DFT results

pyrite-type ZnO₂, +3% biaxial strain in the (001) plane; LDA+U; energy relative to the unstrained cell 13.90 meV/atom; mean in-plane stress, positive in tension 8.787 GPa
Cd1 Mg2 O4 Zn1 in I4̄2m, +2.4% biaxial strain in the (001) plane, other dimensions held; PBEsol (remark: doubtful); mean electronic relative permittivity 4.296; long-wavelength refractive index (mean over directions) 2.073